Q: What does PBEsol give for S diffusion along the Σ5(210)[001] STGB in fcc Ag (remark: the same calculation in r2SCAN missed its lab check; may depend on the cell's width)?
A: The migration barrier of the S_Ag–V_Ag complex in the [001] direction is 0.62 eV, the migration barrier of the S_Ag–V_Ag complex in the [1-20] direction is 0.77 eV and the barrier to sulfur migration by an interstitial or interstitialcy mechanism along [001] is 0.61 eV.